Computed values

r²SCAN-L run on ScCoRhSi2 in I-4m2 finished: calculated band gap = 0.00 eV